DFT results

monoclinic Sr2GeO4 [P2_1/c], Ru_{Ge}, substitution level 1/4 by r2SCAN → energy of substitution 4.19 eV
orthorhombic Nb4Cr4CN3 [Amm2], Cl_{N} (site 2 of 2), substitution level 1/6 by PBEsol → energy of substitution 4.68 eV
monoclinic Pt3Au [C2/m], Ag_{Au}, substitution level 1/9 by PBEsol → energy of substitution -0.20 eV
Ag2ZnSiS4 [Pmn21], Ga substituting for Si, 1 in 4 by r²SCAN+D3(BJ)-ATM → energy of substitution 0.74 eV
monoclinic Tl2PbZrSe4 [C2/c], Hf_{Zr}, substitution level 1/4 by HSE06 (remark: doubtful: it includes the strain energy of another functional's geometry) → energy of substitution 0.11 eV
monoclinic Ag2HgSnS2Se2 [C2], As_{S}, substitution level 1/8 by MS0 (remark: doubtful: it includes the strain energy of another functional's geometry) → energy of substitution 0.90 eV
trigonal Sn2Ge9Si [P3m1], In_{Ge} (site 7 of 9), substitution level 1/36 by optB88-vdW (remark: doubtful: it includes the strain energy of another functional's geometry) → energy of substitution 0.58 eV
In3Ga3P2As4 [P3m1], Hg substituting for In (next to 4 P), 1 in 9 by r2SCAN → energy of substitution 1.61 eV
monoclinic Sc2Se3 [C2/c], Pb_{Sc} (site 1 of 2), substitution level 1/12 by HSE06 (remark: doubtful: it includes the strain energy of another functional's geometry) → energy of substitution 5.09 eV
orthorhombic Y2RhNi3Ga4 [C222], Fe_{Ni} (4-fold site), substitution level 1/9 by r2SCAN → energy of substitution 0.78 eV
c-Zr3N4 [I-43d], In_{Zr}, substitution level 1/12 by r2SCAN → energy of substitution 6.15 eV
chalcopyrite MgSiAs2 [I-42d], Sc_{Mg}, substitution level 1/16 by r2SCAN → energy of substitution 0.36 eV
monoclinic Sb3AsS6 [P2_1/m], Bi_{S} (site 3 of 6), substitution level 1/24 by MS-PBEl (remark: doubtful: it includes the strain energy of another functional's geometry) → energy of substitution 0.87 eV
B2 RuAl [Pm-3m], Y substituting for Ru, 1 in 16 by PET-MAD-S 1.6 (machine-learned potential) → energy of substitution 1.49 eV
monoclinic I [C2], Cl_{I} (site 3 of 4), substitution level 1/24 by LDA (remark: doubtful: it includes the strain energy of another functional's geometry) → energy of substitution -0.37 eV
MnAu7 [C2/m], Ni substituting for Mn, 1 in 4 by r2SCAN (remark: doubtful) → energy of substitution 1.36 eV